Simulation summary

LaPdGe2, slab model of the (001) surface, film thickness ~9 Å by hybrid DFT (HSE06) -> DOS within ~0.2 eV of EF 0.338 states/eV per atom
AgS2 (Pa-3) by DFT (r2SCAN) -> calculated band-gap energy 0.0 eV
Nb3W2Mo4 (P-3m1), (10-10) surface, 15.5 Å film by r2SCAN+SOC -> DOS within ~0.2 eV of EF 0.641 states/eV per atom
ordered chalcopyrite ZnSnP2, point defect Ti(Zn), 1 out of 8 by DFT-PBEsol -> substitution energy 0.5 eV
tetragonal BaCaCuBiO5 (P4mm) by DFT-PBEsol -> DOS within ~0.4 eV of EF 0.240 states/eV per atom, maximum spin magnetic moment on a single atom 0.000 μB
rhombohedral Co2NiCu2 (10-11) surface (R-3m), 8.5 Å thick film by DFT-PBEsol -> surface formation energy 2.5 J/m2
monoclinic Bi3SbGa2Te9 (Cm), 2D sheet, 2-layer-thick film by MS1 (remark: doubtful) -> EA 4.6 eV
tetragonal ZrTiCoPd (1 1 0) surface (P4mm), 8.3 Å thick film by hybrid DFT (HSE06) -> vacuum work function 3.8 eV
monoclinic Ti3Co3NiPtAl2 (Cm) by DFT (r2SCAN) -> formation energy per atom -0.6 eV atom⁻¹
TiCo, (001) film, about 8 Å thick, with Ni for the outermost Co by DFT (r2SCAN) -> vacuum work function 4.2 eV
cubic Zr3Sn (Pm-3m), point defect In(Sn), 1 out of 8 by vdW-DF3-opt2 -> DOS within ~0.4 eV of EF 1.249 states/eV per atom
monoclinic Sc5SiS5 (C2/m), point defect Hf(Sc) (site 1 of 3), 1 out of 20 by optB88-vdW (remark: doubtful: it includes the strain energy of another functional's geometry) -> substitution energy 0.7 eV
In5PAs3Sb (Imm2) by DFT-PBEsol (remark: without LO-TO splitting) -> ω_max(Γ) 291 cm-1
tetragonal Mg2TiAu3 (1 0 1) surface (P4/mmm), 9.1 Å thick film by CHGNet 0.3.0 (machine-learned potential) -> surface formation energy 0.5 J/m2
rhombohedral InBiO2 (R-3m) by HISS -> calculated band-gap energy 0.0 eV
hexagonal TiNbGaC (P63mc), neutral point defect Va(Ga), 32-atom simulation cell by DFT-PBEsol -> DOS within ~0.4 eV of EF 0.424 states/eV per atom